{"compound": "reaction Sc(MeCp)3* → Sc(cyclo[C(CH2)CHCHCHCH])(MeCp)2* + H* on Sc/Si-terminated ScSi(010) (axes c < a < b)", "method": "harmonic transition-state theory on r²SCAN+rVV10//rev-vdW-DF2", "remark": "the same calculation in rev-vdW-DF2 missed its lab check on barriers", "log10 of the reaction probability per gas-surface collision at 300 °C": 0.0}
{"compound": "amorphous multicomponent oxide with In, Ga and Zn cations in a mole ratio of 1:3:6", "system": "Zn atom (bonded to 4 O; 3.93 Å from the defect) at interstitial H (charge -1; as H on metal; nearest metals Zn at 1.6 Å, Zn at 1.7 Å, Zn at 2.8 Å, Zn at 2.8 Å and Ga at 2.9 Å)", "method": "r2SCAN meta-GGA", "remark": "such values missed their lab check; a learned potential made the glass; usually not the lowest form at this charge; includes a lasting rearrangement of the glass", "zinc-67 quadrupolar coupling C_Q [MHz]": 23.3, "asymmetry parameter η of the electric field gradient tensor": 0.82}
{"compound": "reaction Si3H8* → SiH3SiH2* + SiH3* on Si-terminated PtSi(011) (axes b < a < c) precovered with 5.1 F per nm²", "system": "simulation cell of 1.58 nm² in the surface plane", "method": "harmonic transition-state theory on rev-vdW-DF2", "remark": "this method missed its lab check on clean surfaces' barriers; it may split as it lands; the barrier may be too high, as the path starts above the reactants' lowest state; the surface itself rearranges; the layer rearranges into a higher form than its reference, and a lower one may exist", "log10 k_fwd (s⁻¹) at 200 °C": -23.2, "log10 k_fwd (s⁻¹) at 300 °C": -16.8, "log10 k_fwd (s⁻¹) at 400 °C": -12.3}
{"compound": "polar Pca2₁ ZrO2 with cation-site fractions of 9.38% La and 9.38% V", "system": "fully relaxed at zero stress, one Zr26La3V3O64 special quasirandom structure, uniform switching path that exchanges the polar and spacer layers", "method": "r2SCAN meta-GGA", "remark": "not checked against measurements; the polar phase is strongly distorted", "transition-state energy for polarization switching, relative to the initial polar state [meV per formula unit]": 29.2, "E_reversed − E_initial (dopants fixed in place) [meV per formula unit]": 18.6, "Ps = ΔP/2 along the c axis [μC/cm²]": 38.1}
{"compound": "reaction Ru(acac)2(CO)2* → Ru(acac)2(CO)* + CO* on Ru(10-15) precovered with 5.9 CO per nm²", "system": "1.69 nm² cell, acac: acetylacetonate", "method": "r²SCAN+rVV10//rev-vdW-DF2", "remark": "the same calculation in rev-vdW-DF2 missed its lab check on clean surfaces' barriers", "activation energy from the adsorbed reactant [eV]": 0.01}
{"compound": "amorphous Ga-Zn oxide (Ga:Zn = 1:5)", "system": "Zn atom (bonded to 3 O; 2.99 Å from the defect) at an O vacancy with one H 2.8 Å away (charge -1; as H on metal; the missing O was bonded to 1 Ga and 2 Zn; the metals nearest to the vacant site are Zn at 1.5 Å, Ga at 1.6 Å, Zn at 1.9 Å, Zn at 3.2 Å and Zn at 3.5 Å)", "method": "r2SCAN meta-GGA", "remark": "not checked against measurements; a learned potential made the glass; metals trap two of the electrons, and in HSE06 such forms are almost never as stable as charge +1; without the cell's charged background, about 0.2 eV higher per unit of positive charge; with the core hole its sign may differ", "initial-state ΔBE(Zn 1s) vs. the Zn mean in the defect-free film [eV]": 0.52, "Zn 1s binding energy shift without final-state effects, relative to the same atom in the absence of the defect [eV]": -0.14}
{"compound": "monoclinic ZrO2", "space_group": "P2_1/c, monoclinic", "system": "Cl substituting for O paired with La substituting for Zr, charge -1, spin 1/2, on the O site with 3 Zr at a mean 2.09 Å, about C1 symmetry, nucleus: O with 4 Zr at 2.11 to 2.38 Å, 2.13 Å from the atom with the most spin", "method": "DD-PBE0 on HSE06 geometries", "a_iso(¹⁷O) [MHz]": 2.31, "anisotropic ¹⁷O hyperfine coupling constant b (A∥ = a + 2b) [MHz]": -5.92, "N↑ − N↓ in the atom's Voronoi cell [electrons]": 0.066}
{"compound": "gas-phase ligand exchange between SiH2(OCH3)2 and AlH3 to form SiH3OCH3 and AlH2(CH3O)", "method": "transition-state theory with Eckart tunneling on ωB97M-V//ωB97X-D3(BJ)", "remark": "not checked against measurements; overstated, as the saddle lies below the reactants", "log10 of the ratio of reaction rate to collision rate at 100 °C in the high-pressure limit": 0.0, "log10 of the ratio of reaction rate to collision rate at 200 °C in the high-pressure limit": -0.2, "log10 of the ratio of reaction rate to collision rate at 300 °C in the high-pressure limit": -0.7, "log10 of the ratio of reaction rate to collision rate at 400 °C in the high-pressure limit": -1.2}
{"compound": "amorphous multicomponent oxide with In, Ga and Zn cations in a mole ratio of 5:1:6", "system": "Ga atom (bonded to 4 O; 3.65 Å from the defect) at interstitial H (charge -1; as H on metal; nearest metals Zn at 1.6 Å, Zn at 1.7 Å, In at 3.1 Å, In at 3.4 Å and Zn at 3.4 Å)", "method": "r2SCAN meta-GGA", "remark": "such values missed their lab check; a learned potential made the glass; usually not the lowest form at this charge; includes a lasting rearrangement of the glass", "nuclear quadrupole coupling constant C_Q of ⁷¹Ga [MHz]": -9.3, "asymmetry parameter η of the electric field gradient tensor": 0.55}
{"compound": "amorphous In-Ga mixed oxide with a molar In-to-Ga ratio of 3:1", "system": "In atom (with a share of the trapped electrons; neighbours O at 2.12, 2.15, 2.18, 2.22 and 2.61 Å; nearest metal Ga at 2.61 Å; 3.73 Å from the defect) at interstitial H (charge -1; as a hydroxyl; nearest metals Ga at 2.3 Å, In at 2.4 Å, Ga at 2.6 Å, In at 2.6 Å and In at 3.4 Å)", "method": "LAK on r²SCAN geometries", "remark": "such values missed their lab check, which had only other elements; a learned potential made the glass; it may ionize in a larger cell; metals trap two of the electrons, and in HSE06 such forms are almost never as stable as charge +1", "¹¹⁵In nuclear quadrupole coupling constant (C_Q) [MHz]": 296, "asymmetry parameter η of the electric field gradient tensor": 0.89}
{"compound": "amorphous multicomponent oxide with In, Ga and Zn cations in a mole ratio of 5:1:3", "system": "mean spectrum of 8 random O atoms, defect-free, melt-quenched sample 5, broadened by 1 eV, energy scale aligned to the experimental peak of ZnO", "method": "r²SCAN with a full core hole", "remark": "not checked against measurements; a learned potential made the glass", "O K-edge XAS cross section at the maximum of the sole peak [Mb]": 0.88}
{"compound": "wet-etch step in which HF in water breaks the Si-O bond of the SiO2 cluster model Si(OH)3-OSi(OH)3", "system": "1 extra explicit H2O, 1 M etchant, associative mechanism", "method": "DLPNO-CCSD(T)/CBS//B3LYP-D4 plus ωB97M-V/SMD solvation", "remark": "this method missed its lab check; the change with temperature is unreliable", "log10 of the pseudo-first-order Eyring rate constant per bond in s⁻¹ at 80 °C and 1 mol/L etchant": -0.1}
{"compound": "corundum (Al2O3)", "system": "Zr substituting for Al paired with Zr substituting for Al, charge +1, spin 1/2, about D3 symmetry, nucleus: O with 4 Al at 1.81 to 1.98 Å, 4.49 Å from the atom with the most spin, mean of 6 alike", "method": "HSE06 hybrid DFT", "a_iso(¹⁷O) [MHz]": -0.86, "anisotropic ¹⁷O hyperfine coupling constant b (A∥ = a + 2b) [MHz]": -0.24, "¹⁷O nuclear quadrupole coupling e²Qq/h [MHz]": 2.56, "ηQ": 0.34, "N↑ − N↓ in the atom's Voronoi cell [electrons]": 0.001, "site-projected net spin of p character (PAW sphere) [electrons]": 0.001}
{"compound": "antiparallel CaI2 bilayer undergoing an interlayer translation from the AbC AcB to the AbC BaC registry", "system": "bottom-up stacking notation, uppercase anions", "method": "optB86b-vdW", "remark": "not checked against measurements", "a (fixed at the monolayer value) [Å]": 4.447, "change in the electrostatic potential jump, upper minus lower vacuum [mV]": 11.5, "magnitude of ΔP_2D/2 on switching (out-of-plane dipole per unit area) [pC/m]": 0.051, "C11 component of the monolayer's 2D stiffness tensor [N/m]": 20.1, "C12 component of the monolayer's 2D stiffness tensor [N/m]": 4.1}
{"compound": "the reaction SiH3Cl* → SiH2Cl* + H* on Si-terminated NbSi2(10-12) precovered with 7.8 CH3O per nm²", "system": "1.53 nm² cell", "method": "r²SCAN+rVV10//rev-vdW-DF2", "remark": "not checked against measurements; the surface itself rearranges; an adsorbed state may be short-lived; it may split as it lands", "energy change of the surface reaction, each species adsorbed on its own [eV]": -0.07}
{"compound": "amorphous multicomponent oxide with In, Ga and Zn cations in a mole ratio of 4:2:3", "system": "O atom (bonded to 2 Ga and 1 Zn; 3.34 Å from the defect) at an O vacancy (charge 0; the missing O was bonded to 1 In, 1 Ga and 1 Zn; nearest metals Ga at 1.7 Å, Zn at 1.9 Å, In at 2.4 Å, Zn at 3.0 Å and Zn at 3.5 Å)", "method": "LAK on r²SCAN geometries", "remark": "such values missed their lab check; a learned potential made the glass", "nuclear quadrupole coupling constant C_Q of ¹⁷O [MHz]": 4.25}
{"compound": "MoP", "space_group": "P-6m2, hexagonal", "system": "iron impurity atoms dissolved, rich limits from the elemental reference phases or the onset of spontaneous vacancy formation, neglecting secondary compound phases", "method": "PBEsol on r²SCAN geometries", "remark": "not checked against measurements", "Q_int (equilibrium, Mo-rich, from the most stable site) [eV]": 3.49, "Q_int (equilibrium, P-rich, from the most stable site) [eV]": 5.02}
{"compound": "bare Al(111)", "system": "surface Al atom (bonded to 6 Al, and to Cl and Ta of the adsorbate; 0.4 Å above the adsorbate-free surface's top heavy atom) beside intact adsorbed TaCl5, coverage 0.91 per nm²", "method": "PBEsol ΔSCF on r²SCAN+rVV10 geometries", "remark": "its lab check passed, but had no case like this", "Al 2p3/2 core-level binding energy relative to EF (calibrated against one experimental peak) [eV]": 73.16, "XPS chemical shift of Al 2p3/2 from the substrate component [eV]": 0.52}
{"compound": "rutile TiO2", "space_group": "P4_2/mnm, tetragonal", "system": "Pd substituting for Ti, charge +1, spin 1/2, about C1 symmetry, nucleus: O with 3 Ti at 1.92 to 2.05 Å, 2.76 Å from the atom with the most spin, mean of 2 alike", "method": "DD-PBE0 on HSE06 geometries", "remark": "a lower, rearranged state exists", "a_iso(¹⁷O) [MHz]": -2.49, "anisotropic ¹⁷O hyperfine coupling constant b (A∥ = a + 2b) [MHz]": -4.38, "¹⁷O nuclear quadrupole coupling e²Qq/h [MHz]": 1.33, "N↑ − N↓ in the atom's Voronoi cell [electrons]": 0.024}
{"compound": "wurtzite-type ZnO with sodium substituted on 8.33% and scandium on 8.33% of the cation sites", "system": "σ = 0, Zn40Na4Sc4O48 SQS (one configuration), homogeneous P reversal, wurtzite → h-BN-like → inverted wurtzite", "method": "r²SCAN+rVV10", "remark": "this method missed its lab check; real films switch at far lower fields", "Ec,int from the path's maximum slope, forward direction [MV/cm]": 9.6, "intrinsic coercive field from the maximum slope of the switching path, backward [MV/cm]": 7.6}
{"compound": "amorphous multicomponent oxide with In, Ga and Zn cations in a mole ratio of 3:2:1", "system": "Zn atom (bonded to 4 O; 3.12 Å from the defect) at an O vacancy holding two H (charge 0; as two H on metals; the missing O was bonded to 1 In and 2 Ga; nearest metals Ga at 2.1 Å, In at 2.1 Å, Ga at 2.4 Å, Ga at 3.2 Å and In at 3.7 Å)", "method": "LAK on r²SCAN geometries", "remark": "such values missed their lab check; a learned potential made the glass", "zinc-67 quadrupolar coupling C_Q [MHz]": 17.3}
{"compound": "Si-doped polar orthorhombic (Pca2_1) Hf0.5Zr0.5O2 with Si on 3.12% of the cation sites and uncompensated vacancies on 3.12% of the O sites", "system": "zero pressure, single Zr16Hf15SiO62 SQS realization, uniform (no nucleation or domain walls) switching through the tetragonal phase", "method": "r2SCAN meta-GGA", "remark": "the same calculation in r2SCAN+rVV10 missed its lab check; real films switch at far lower fields", "Ec,int from the path's maximum slope, forward direction [MV/cm]": 8.0, "intrinsic coercive field from the maximum slope of the switching path, backward [MV/cm]": 4.5}
{"compound": "Co replacing Si at the coherent interface between C54-TiSi2(001) and O-terminated α-quartz SiO2(0001)", "system": "substituting on the most open Si site, one solute atom per 0.59 nm², matched at 1:1 surface cells, rotated by 0.1°, SiO2 strained by -2.9% and -3.4%, with a the shortest axis and c the longest", "method": "r2SCAN meta-GGA", "remark": "not checked against measurements; an idealized interface, with no sites tried inside the SiO2", "E_seg vs. substitutional solute in bulk TiSi2 (E_seg < 0: segregation favored) [eV]": -1.12}
{"compound": "clean GaSb(110)", "system": "etch step *SbH2 + *SbH → *Sb + SbH3(g) (SbH3 forming from SbH2 and a neighbouring SbH; once the site has reacted with 3 HCl), periodic slab with a lateral area of 1.58 nm²", "method": "r²SCAN+rVV10", "remark": "not checked against measurements; the initial surface may have a lower form; the path doesn't form the gaseous product", "activation energy barrier [eV]": 1.48}